Simulation summary

ωB97M-V/SMD//B3LYP-D4 with no outer waters predicts that [Hf(C6H5O)(OH)3(H2O)2] dissolved in water (distorted octahedral, singlet, ligand bound by 1 phenolic O; ligand, in any protonation state: phenolate) has a Hf IAO atomic charge of 1.69 e, an intrinsic atomic orbital charge on the phenolate ligand of -0.56 e, an average intrinsic atomic orbital (IAO) charge per coordinated water molecule of 0.17 e, an IAO charge per coordinated OH group (avg.) of -0.49 e and a charge of the most positive hydrogen atom in the intrinsic atomic orbital basis of 0.437 e.